Relaxed structures from a DFT study of CF4 adsorbed on hydroxylated bixbyite In2O3(111), with 3.4 bridging OH per nm²

They can include metastable forms and reference structures, such as a clean host or a free molecule. Learned potentials proposed many of the starting structures, and made any amorphous part.

A slab (CF4H12In48O78), relaxed in r2SCAN+rVV10 with the first 49 atoms held:
143
Lattice="14.3236 0 0 -7.1618 12.4046 0 0 0 28" pbc="T T F"
H 4.276 0.312 5.001
H 11.913 3.546 5
H 5.291 8.563 5
H 0.086 6.326 5.257
H -1.729 9.163 5.256
H 1.632 9.319 5.257
O 4.125 0.157 5.938
O 12.12 3.493 5.937
O 5.232 8.755 5.94
O -0.043 6.332 6.211
O 1.694 9.202 6.211
O -1.659 9.272 6.21
O 3.449 5.996 6.622
O -3.696 6.417 6.621
O 0.241 12.394 6.621
O 8.838 3.029 6.812
O 5.363 3.233 6.812
O 7.277 6.14 6.812
O 10.528 0.131 6.859
O 2.008 3.218 6.858
O 8.942 9.053 6.859
In -1.904 5.331 7.169
In 3.492 8.091 7.17
In -1.595 11.385 7.169
In 3.666 1.933 7.328
In 7.031 1.986 7.265
In 10.812 2.209 7.328
In 9.084 5.096 7.264
In 5.364 5.319 7.264
In 7 8.26 7.328
In -0.003 8.269 7.389
In 1.7 5.216 7.525
In -3.497 8.32 7.525
In 1.79 11.269 7.525
In 0.347 2.245 7.673
In -5.394 10.978 7.673
In 5.04 11.583 7.672
O 1.87 0.644 7.817
O 12.826 1.298 7.816
O 6.782 10.46 7.818
O -0.257 4.351 8.133
O 3.517 10.007 8.134
O -3.268 10.448 8.133
O 5.279 0.783 8.196
O 11.002 4.181 8.196
O 5.197 7.437 8.195
O -1.653 7.294 8.305
O 1.667 7.327 8.305
O -0.021 10.185 8.306
O 7.313 2.246 9.328
O 5.448 4.945 9.327
O 8.717 5.21 9.327
O 10.55 1.843 9.525
O 3.479 2.343 9.525
O 7.448 8.216 9.525
O 1.94 4.882 9.69
O -3.907 8.28 9.69
O 1.959 11.645 9.69
O 0.29 2.021 9.848
O -5.56 11.139 9.848
O 5.262 11.647 9.848
In 2.056 0.873 10.168
In 5.415 1.282 10.206
In 12.535 1.345 10.167
In 10.501 4.049 10.206
In 5.562 7.071 10.205
In 6.886 10.184 10.168
In 0 4.138 10.313
In -3.581 10.332 10.313
In 3.574 10.337 10.313
In 7.159 4.134 10.366
In 8.758 1.198 10.461
In 3.818 4.217 10.46
In 1.784 6.925 10.456
In 8.902 6.987 10.461
In -2.059 7.393 10.456
In 0.268 10.488 10.456
O -0.295 6.25 10.772
O 1.892 9.025 10.773
O -1.605 9.532 10.773
O -1.934 3.385 10.947
O 5.192 9.038 10.947
O -3.266 12.383 10.947
O 6.875 0.048 11.13
O 10.84 5.93 11.13
O 3.763 6.423 11.13
O 5.599 3.04 11.376
O 8.887 3.329 11.376
O 6.993 6.032 11.375
O 12.646 0.94 12.312
O 1.65 0.98 12.312
O 7.182 10.482 12.312
O 9.13 0.846 12.462
O 0.265 3.946 12.492
O 3.326 4.071 12.462
O 9.021 7.485 12.462
O -3.88 10.198 12.492
O 3.607 10.662 12.492
O 1.488 6.977 12.803
O -1.866 7.624 12.803
O 0.371 10.205 12.803
In -0.352 6.031 12.952
In 2.11 9.085 12.952
In -1.766 9.69 12.953
In -1.697 3.052 13.109
In 5.362 9.41 13.109
In -3.673 12.344 13.109
In 14.321 -0.001 13.208
In 7.329 0.004 13.324
In 3.498 6.052 13.324
In 10.651 6.346 13.324
In 8.962 2.953 13.448
In 5.235 3.163 13.448
In 7.281 6.286 13.448
In 10.832 0.174 13.463
In 1.893 2.933 13.463
In 8.752 9.295 13.463
O -2.01 5.052 13.771
O 3.787 8.138 13.771
O -1.785 11.616 13.771
O 7.053 2.119 13.893
O 8.957 5.049 13.893
O 5.468 5.233 13.893
O 3.675 1.839 14.043
O 10.889 2.265 14.043
O 6.913 8.299 14.043
O 0.029 1.939 14.402
O -5.5 11.407 14.402
O 5.463 11.461 14.402
O 2.18 4.782 14.708
O -4.114 8.122 14.707
O 1.926 11.903 14.709
H -0.111 1.948 15.355
H 5.525 11.336 15.355
H -5.423 11.523 15.355
H 2.425 4.713 15.636
H -4.293 7.946 15.636
H 1.863 12.148 15.636
F -0.401 7.084 15.703
F 1.223 8.518 15.7
F -0.83 9.207 15.705
C -0.002 8.27 16.145
F 0.001 8.269 17.464

A slab (CF4H12In48O78), relaxed in r2SCAN+rVV10 with the first 49 atoms held:
143
Lattice="14.3236 0 0 -7.1618 12.4046 0 0 0 28" pbc="T T F"
H 4.276 0.312 5.001
H 11.913 3.546 5
H 5.291 8.563 5
H 0.086 6.326 5.257
H -1.729 9.163 5.256
H 1.632 9.319 5.257
O 4.125 0.157 5.938
O 12.12 3.493 5.937
O 5.232 8.755 5.94
O -0.043 6.332 6.211
O 1.694 9.202 6.211
O -1.659 9.272 6.21
O 3.449 5.996 6.622
O -3.696 6.417 6.621
O 0.241 12.394 6.621
O 8.838 3.029 6.812
O 5.363 3.233 6.812
O 7.277 6.14 6.812
O 10.528 0.131 6.859
O 2.008 3.218 6.858
O 8.942 9.053 6.859
In -1.904 5.331 7.169
In 3.492 8.091 7.17
In -1.595 11.385 7.169
In 3.666 1.933 7.328
In 7.031 1.986 7.265
In 10.812 2.209 7.328
In 9.084 5.096 7.264
In 5.364 5.319 7.264
In 7 8.26 7.328
In -0.003 8.269 7.389
In 1.7 5.216 7.525
In -3.497 8.32 7.525
In 1.79 11.269 7.525
In 0.347 2.245 7.673
In -5.394 10.978 7.673
In 5.04 11.583 7.672
O 1.87 0.644 7.817
O 12.826 1.298 7.816
O 6.782 10.46 7.818
O -0.257 4.351 8.133
O 3.517 10.007 8.134
O -3.268 10.448 8.133
O 5.279 0.783 8.196
O 11.002 4.181 8.196
O 5.197 7.437 8.195
O -1.653 7.294 8.305
O 1.667 7.327 8.305
O -0.021 10.185 8.306
O 7.312 2.245 9.328
O 5.447 4.945 9.328
O 8.715 5.21 9.326
O 10.551 1.843 9.525
O 3.479 2.342 9.525
O 7.447 8.217 9.525
O 1.941 4.881 9.689
O -3.907 8.28 9.69
O 1.959 11.645 9.69
O 0.291 2.021 9.848
O -5.56 11.139 9.848
O 5.261 11.647 9.848
In 2.057 0.873 10.168
In 5.415 1.281 10.206
In 12.536 1.345 10.168
In 10.5 4.047 10.205
In 5.561 7.071 10.205
In 6.886 10.185 10.168
In 0 4.138 10.313
In -3.58 10.333 10.312
In 3.573 10.337 10.315
In 7.158 4.134 10.366
In 8.758 1.198 10.461
In 3.817 4.216 10.461
In 1.784 6.926 10.454
In 8.901 6.986 10.46
In -2.061 7.392 10.455
In 0.267 10.489 10.456
O -0.292 6.25 10.771
O 1.889 9.027 10.776
O -1.603 9.535 10.772
O -1.934 3.386 10.948
O 5.192 9.039 10.947
O -3.265 12.384 10.948
O 6.875 0.047 11.135
O 10.836 5.927 11.127
O 3.761 6.424 11.13
O 5.598 3.039 11.376
O 8.885 3.329 11.375
O 6.991 6.033 11.375
O 12.647 0.941 12.313
O 1.651 0.98 12.313
O 7.182 10.483 12.312
O 9.132 0.846 12.461
O 0.266 3.947 12.492
O 3.326 4.071 12.463
O 9.02 7.485 12.462
O -3.881 10.199 12.49
O 3.607 10.662 12.495
O 1.488 6.978 12.809
O -1.877 7.62 12.778
O 0.371 10.203 12.822
In -0.352 6.036 12.951
In 2.112 9.083 12.955
In -1.768 9.685 12.952
In -1.694 3.056 13.11
In 5.364 9.411 13.109
In -3.671 12.342 13.11
In 14.322 0 13.209
In 7.331 0.003 13.329
In 3.5 6.051 13.325
In 10.65 6.345 13.32
In 8.962 2.952 13.448
In 5.236 3.163 13.449
In 7.281 6.286 13.448
In 10.836 0.178 13.463
In 1.894 2.932 13.464
In 8.753 9.296 13.463
O -2.006 5.059 13.777
O 3.792 8.136 13.769
O -1.784 11.609 13.777
O 7.053 2.118 13.894
O 8.958 5.049 13.891
O 5.47 5.232 13.893
O 3.677 1.837 14.042
O 10.891 2.271 14.04
O 6.914 8.3 14.044
O 0.03 1.94 14.403
O -5.499 11.407 14.403
O 5.465 11.462 14.403
O 2.18 4.781 14.706
O -4.103 8.128 14.698
O 1.936 11.924 14.713
H -0.107 1.949 15.356
F -0.693 8.423 15.417
H 5.526 11.339 15.356
H -5.423 11.522 15.356
H 2.406 4.724 15.639
H -4.255 7.964 15.633
H 1.872 12.18 15.638
F 1.402 8.865 15.746
C 0.178 9.001 16.245
F -0.119 10.276 16.375
F 0.119 8.401 17.42

A slab (CF4H12In48O78), relaxed in r2SCAN+rVV10 with the first 49 atoms held:
143
Lattice="14.3236 0 0 -7.1618 12.4046 0 0 0 28" pbc="T T F"
H 4.276 0.312 5.001
H 11.913 3.546 5
H 5.291 8.563 5
H 0.086 6.326 5.257
H -1.729 9.163 5.256
H 1.632 9.319 5.257
O 4.125 0.157 5.938
O 12.12 3.493 5.937
O 5.232 8.755 5.94
O -0.043 6.332 6.211
O 1.694 9.202 6.211
O -1.659 9.272 6.21
O 3.449 5.996 6.622
O -3.696 6.417 6.621
O 0.241 12.394 6.621
O 8.838 3.029 6.812
O 5.363 3.233 6.812
O 7.277 6.14 6.812
O 10.528 0.131 6.859
O 2.008 3.218 6.858
O 8.942 9.053 6.859
In -1.904 5.331 7.169
In 3.492 8.091 7.17
In -1.595 11.385 7.169
In 3.666 1.933 7.328
In 7.031 1.986 7.265
In 10.812 2.209 7.328
In 9.084 5.096 7.264
In 5.364 5.319 7.264
In 7 8.26 7.328
In -0.003 8.269 7.389
In 1.7 5.216 7.525
In -3.497 8.32 7.525
In 1.79 11.269 7.525
In 0.347 2.245 7.673
In -5.394 10.978 7.673
In 5.04 11.583 7.672
O 1.87 0.644 7.817
O 12.826 1.298 7.816
O 6.782 10.46 7.818
O -0.257 4.351 8.133
O 3.517 10.007 8.134
O -3.268 10.448 8.133
O 5.279 0.783 8.196
O 11.002 4.181 8.196
O 5.197 7.437 8.195
O -1.653 7.294 8.305
O 1.667 7.327 8.305
O -0.021 10.185 8.306
O 7.312 2.247 9.328
O 5.446 4.945 9.328
O 8.717 5.21 9.327
O 10.551 1.843 9.525
O 3.479 2.342 9.525
O 7.447 8.217 9.524
O 1.94 4.882 9.69
O -3.907 8.279 9.69
O 1.961 11.645 9.69
O 0.29 2.021 9.848
O -5.56 11.138 9.849
O 5.263 11.647 9.848
In 2.056 0.872 10.168
In 5.414 1.282 10.206
In 12.535 1.345 10.168
In 10.501 4.049 10.206
In 5.56 7.071 10.205
In 6.887 10.184 10.169
In 0 4.138 10.314
In -3.581 10.331 10.313
In 3.574 10.337 10.314
In 7.158 4.134 10.366
In 8.759 1.199 10.46
In 3.817 4.216 10.463
In 1.784 6.926 10.455
In 8.901 6.986 10.46
In -2.06 7.391 10.455
In 0.269 10.489 10.454
O -0.294 6.251 10.775
O 1.892 9.026 10.775
O -1.603 9.529 10.77
O -1.934 3.386 10.947
O 5.192 9.037 10.948
O -3.266 12.382 10.946
O 6.877 0.049 11.128
O 10.84 5.93 11.131
O 3.761 6.424 11.133
O 5.598 3.04 11.376
O 8.886 3.329 11.375
O 6.991 6.032 11.375
O 12.647 0.94 12.313
O 1.65 0.978 12.312
O 7.182 10.482 12.314
O 9.133 0.847 12.462
O 0.265 3.946 12.492
O 3.325 4.071 12.464
O 9.02 7.486 12.46
O -3.877 10.195 12.496
O 3.609 10.663 12.492
O 1.486 6.981 12.808
O -1.87 7.624 12.806
O 0.371 10.208 12.803
In -1.761 9.69 12.947
In -0.352 6.033 12.956
In 2.108 9.089 12.955
In -1.695 3.053 13.109
In 5.361 9.411 13.11
In -3.675 12.343 13.108
In 7.16 12.403 13.211
In 7.332 0.009 13.322
In 3.497 6.052 13.327
In 10.649 6.347 13.326
In 8.963 2.954 13.448
In 5.234 3.164 13.449
In 7.28 6.286 13.447
In 10.835 0.175 13.464
In 1.893 2.931 13.465
In 8.752 9.293 13.466
O -2.009 5.054 13.774
O 3.783 8.141 13.776
O -1.781 11.622 13.758
O 7.053 2.122 13.893
O 8.956 5.049 13.892
O 5.467 5.234 13.892
O 3.675 1.837 14.044
O 10.891 2.267 14.042
O 6.91 8.298 14.042
O 0.03 1.938 14.404
O -5.499 11.405 14.404
O 5.464 11.462 14.404
O 2.178 4.781 14.702
O -4.134 8.108 14.718
O 1.927 11.901 14.7
H -0.109 1.946 15.357
H 5.527 11.337 15.357
H -5.417 11.519 15.357
H 2.376 4.74 15.642
H -4.342 7.914 15.637
H 1.862 12.102 15.638
F -1.235 9.378 15.717
F -2.871 10.647 16.372
C -1.634 10.266 16.629
F -0.822 11.304 16.622
F -1.596 9.685 17.821

A slab (CF4H12In48O78), relaxed in r2SCAN+rVV10 with the first 49 atoms held:
143
Lattice="14.3236 0 0 -7.1618 12.4046 0 0 0 28" pbc="T T F"
H 4.276 0.312 5.001
H 11.913 3.546 5
H 5.291 8.563 5
H 0.086 6.326 5.257
H -1.729 9.163 5.256
H 1.632 9.319 5.257
O 4.125 0.157 5.938
O 12.12 3.493 5.937
O 5.232 8.755 5.94
O -0.043 6.332 6.211
O 1.694 9.202 6.211
O -1.659 9.272 6.21
O 3.449 5.996 6.622
O -3.696 6.417 6.621
O 0.241 12.394 6.621
O 8.838 3.029 6.812
O 5.363 3.233 6.812
O 7.277 6.14 6.812
O 10.528 0.131 6.859
O 2.008 3.218 6.858
O 8.942 9.053 6.859
In -1.904 5.331 7.169
In 3.492 8.091 7.17
In -1.595 11.385 7.169
In 3.666 1.933 7.328
In 7.031 1.986 7.265
In 10.812 2.209 7.328
In 9.084 5.096 7.264
In 5.364 5.319 7.264
In 7 8.26 7.328
In -0.003 8.269 7.389
In 1.7 5.216 7.525
In -3.497 8.32 7.525
In 1.79 11.269 7.525
In 0.347 2.245 7.673
In -5.394 10.978 7.673
In 5.04 11.583 7.672
O 1.87 0.644 7.817
O 12.826 1.298 7.816
O 6.782 10.46 7.818
O -0.257 4.351 8.133
O 3.517 10.007 8.134
O -3.268 10.448 8.133
O 5.279 0.783 8.196
O 11.002 4.181 8.196
O 5.197 7.437 8.195
O -1.653 7.294 8.305
O 1.667 7.327 8.305
O -0.021 10.185 8.306
O 7.312 2.247 9.328
O 5.446 4.945 9.328
O 8.717 5.21 9.327
O 10.551 1.843 9.525
O 3.479 2.343 9.525
O 7.447 8.216 9.524
O 1.94 4.882 9.69
O -3.907 8.279 9.689
O 1.961 11.646 9.689
O 0.291 2.021 9.848
O -5.56 11.138 9.848
O 5.263 11.647 9.848
In 2.056 0.872 10.167
In 5.414 1.282 10.206
In 12.535 1.345 10.168
In 10.501 4.049 10.206
In 5.561 7.071 10.205
In 6.887 10.184 10.169
In 0 4.138 10.314
In -3.581 10.331 10.313
In 3.575 10.337 10.314
In 7.158 4.134 10.366
In 8.759 1.199 10.46
In 3.817 4.217 10.462
In 1.784 6.927 10.455
In 8.901 6.986 10.46
In -2.06 7.391 10.455
In 0.269 10.489 10.454
O -0.294 6.251 10.775
O 1.893 9.026 10.774
O -1.603 9.53 10.769
O -1.934 3.386 10.947
O 5.192 9.037 10.948
O -3.266 12.382 10.946
O 6.877 0.049 11.127
O 10.84 5.93 11.131
O 3.761 6.424 11.132
O 5.597 3.04 11.376
O 8.886 3.33 11.375
O 6.991 6.032 11.375
O 12.647 0.941 12.313
O 1.65 0.979 12.312
O 7.182 10.483 12.313
O 9.132 0.847 12.462
O 0.265 3.946 12.492
O 3.325 4.071 12.464
O 9.02 7.486 12.459
O -3.877 10.196 12.495
O 3.609 10.664 12.491
O 1.486 6.981 12.807
O -1.87 7.624 12.804
O 0.371 10.209 12.801
In -1.761 9.69 12.946
In -0.351 6.033 12.955
In 2.109 9.089 12.954
In -1.695 3.054 13.109
In 5.361 9.411 13.11
In -3.674 12.344 13.107
In 14.322 -0.001 13.211
In 7.331 0.009 13.322
In 3.497 6.052 13.327
In 10.649 6.347 13.326
In 8.962 2.954 13.449
In 5.234 3.164 13.45
In 7.28 6.286 13.447
In 10.834 0.175 13.464
In 1.893 2.931 13.465
In 8.751 9.294 13.465
O -2.009 5.055 13.774
O 3.783 8.141 13.775
O -1.781 11.621 13.759
O 7.053 2.122 13.893
O 8.956 5.05 13.892
O 5.467 5.234 13.891
O 3.676 1.837 14.043
O 10.89 2.267 14.042
O 6.91 8.298 14.042
O 0.03 1.938 14.404
O -5.498 11.405 14.403
O 5.464 11.462 14.404
O 2.177 4.781 14.7
O -4.132 8.11 14.715
O 1.927 11.9 14.7
H -0.108 1.946 15.357
H 5.527 11.338 15.357
H -5.416 11.517 15.357
H 2.372 4.742 15.641
H -4.335 7.919 15.636
H 1.86 12.101 15.637
F -1.205 9.367 15.708
F -2.847 10.619 16.38
C -1.605 10.246 16.629
F -0.802 11.291 16.625
F -1.557 9.658 17.817
